Calculated properties

Q: What does revPBE give for monoclinic tantalum niobium telluride (TaNbTe5) in Pm, no. 6?
A: The D(E) averaged from about 0.2 eV below to about 0.2 eV above E_F is 0.716 states/eV per atom.

Q: What does DFT (r2SCAN) give for a freestanding sheet of Y2C2IBr?
A: The D(E) averaged from about 0.2 eV below to about 0.2 eV above E_F is 0.307 states/eV per atom.

Q: What does LAK give for FePtPdNi in Pmmm?
A: The D(E) averaged from about 0.2 eV below to about 0.2 eV above E_F is 0.534 states/eV per atom, the Fermi velocity averaged over the Fermi surface is 4.175 10⁵ m/s, the spin polarization near E_F is -59.12 % and the largest single-site spin moment (m_max) is 3.472 μ_B.

Q: What does revTPSS give for cubic manganese rhodium nickel germanide (MnRhNiGe) in F-43m, no. 216?
A: The D(E) averaged from about 0.2 eV below to about 0.2 eV above E_F is 0.772 states/eV per atom, the Fermi velocity averaged over the Fermi surface is 3.661 10⁵ m/s, the spin polarization near E_F is -34.67 % and the largest single-site spin moment (m_max) is 3.498 μ_B.

Task: estimate the DFT-PBE result for monoclinic platinum cobalt nickel silicide (PtCo2NiSi4) in Pm, no. 6.
Answer: D(E) averaged from about 0.2 eV below to about 0.2 eV above E_F 0.277 states/eV per atom

Q: What does DFT (r2SCAN) give for YScV2O6 in P-3m1 (spins alternating (0001) planes)?
A: The D(E) averaged from about 0.2 eV below to about 0.2 eV above E_F is 0.298 states/eV per atom and the largest single-site spin moment (m_max) is 1.862 μ_B.

Q: What does DFT-PBEsol give for rock-salt GeC in Fm-3m, no. 225?
A: The D(E) averaged from about 0.2 eV below to about 0.2 eV above E_F is 0.415 states/eV per atom, the Fermi velocity averaged over the Fermi surface is 6.953 10⁵ m/s and the total-energy difference E − E_Cm is 398.1 meV per atom.

Task: estimate the SCAN result for hexagonal Pt6GeSi2 in P-62m, no. 189.
Answer: D(E) averaged from about 0.2 eV below to about 0.2 eV above E_F 0.199 states/eV per atom

Task: estimate the DFT-PBEsol result for tetragonal Ga3N2As in I-4m2, no. 119.
Answer: D(E) averaged from about 0.2 eV below to about 0.2 eV above E_F 0.095 states/eV per atom

Task: estimate the DFT (LDA) result for tetragonal strontium titanium ruthenium oxide (Sr2TiRuO6) in I4/m, no. 87 ((001) plane strained biaxially by +0.8%).
Answer: D(E) averaged from about 0.2 eV below to about 0.2 eV above E_F 0.390 states/eV per atom, spin polarization near E_F -25.76 % and largest single-site spin moment (m_max) 1.126 μ_B

Q: What does DFT (LDA) give for tetragonal lanthanum scandium iron oxide (La2ScFeO6) in P4/mmm, no. 123 (pressurized to 6 GPa)?
A: The D(E) averaged from about 0.2 eV below to about 0.2 eV above E_F is 0.395 states/eV per atom and the spin polarization near E_F is -78.46 %.

Task: estimate the DFT-PBEsol result for tetragonal tantalum tungsten nitride (TaWN2) in P4/mmm, no. 123 (keeping the TaNbN2 lattice).
Answer: D(E) averaged from about 0.2 eV below to about 0.2 eV above E_F 0.538 states/eV per atom

Q: What does DFT-PBEsol give for cubic tin lead germanide (SnPb3Ge4) in P-43m, no. 215?
A: The D(E) averaged from about 0.2 eV below to about 0.2 eV above E_F is 0.135 states/eV per atom.

Task: estimate the DFT-PBE result for tetragonal NbZrCN in P4/mmm, no. 123.
Answer: D(E) averaged from about 0.2 eV below to about 0.2 eV above E_F 0.362 states/eV per atom and Fermi velocity averaged over the Fermi surface 7.793 10⁵ m/s

Task: estimate the PBEsol+SOC result for a sheet of MoTaS2Te2.
Answer: D(E) averaged from about 0.2 eV below to about 0.2 eV above E_F 0.591 states/eV per atom

Task: estimate the DFT-PBE result for α-NbPd3 ((100) in-plane biaxial strain of +2.4%, no out-of-plane cell relaxation).
Answer: D(E) averaged from about 0.2 eV below to about 0.2 eV above E_F 0.511 states/eV per atom, Fermi velocity averaged over the Fermi surface 4.324 10⁵ m/s, ΔE vs. the undeformed cell 22.66 meV per atom and avg. in-plane stress (+ = tension) 8.984 GPa

Q: What does MS2 give for orthorhombic PtCu2Al3 intermetallic in Fmm2, no. 42?
A: The D(E) averaged from about 0.2 eV below to about 0.2 eV above E_F is 0.347 states/eV per atom.

Q: What does vdW-DF-C09 give for hexagonal TaSTe in P-6m2, no. 187?
A: The D(E) averaged from about 0.2 eV below to about 0.2 eV above E_F is 1.155 states/eV per atom.

Q: What does DFT (LDA) give for BaMnIrAs2 in I-4m2 (remark: doubtful: it relaxed to a cell whose proportions differ from the given one's by over 8%)?
A: The D(E) averaged from about 0.2 eV below to about 0.2 eV above E_F is 0.762 states/eV per atom, the spin polarization near E_F is -33.11 % and the largest single-site spin moment (m_max) is 0.708 μ_B.

Task: estimate the DFT-PBEsol result for monoclinic molybdenum arsenide (MoAs2) in C2/m, no. 12 (C2 before optimization).
Answer: D(E) averaged from about 0.2 eV below to about 0.2 eV above E_F 0.349 states/eV per atom and total-energy difference E − E_C2/m 0.00 meV per atom

Task: estimate the vdW-DF-C09 result for LiIrGa2 in Fm-3m (+1.5% biaxial strain in the (001) plane).
Answer: D(E) averaged from about 0.2 eV below to about 0.2 eV above E_F 0.398 states/eV per atom and Fermi velocity averaged over the Fermi surface 7.999 10⁵ m/s

Q: What does DFT (LDA) give for Ta3NbC4 in C2/m?
A: The D(E) averaged from about 0.2 eV below to about 0.2 eV above E_F is 0.326 states/eV per atom.

Q: What does RPBE give for orthorhombic NbTa5IrPt intermetallic in Pmm2, no. 25 ((100) plane strained biaxially by +2%)?
A: The D(E) averaged from about 0.2 eV below to about 0.2 eV above E_F is 0.744 states/eV per atom.

Task: estimate the DFT (LDA) result for hexagonal molybdenum rhenium sulfide (MoReS4) in P-6m2, no. 187 (pressurized to 3 GPa).
Answer: D(E) averaged from about 0.2 eV below to about 0.2 eV above E_F 0.526 states/eV per atom and largest single-site spin moment (m_max) 0.000 μ_B